DFT results

O vacancy with 2 N in place of 2 O beside it near the interface of orthorhombic HfO2(100) on amorphous SiO2, 0.7 Å from interface 1, on the orthorhombic HfO2 side by HSE06 (remark: one site in one model; involves a charge at which two N have bonded as N2 or its anion; the defect moves or rebonds away from this site; includes a wider rearrangement of the stack; this method missed its lab check) => Et − EV (+4/+3, o-HfO2) 2.37 eV, Et − EV (+3/0, o-HfO2) 3.50 eV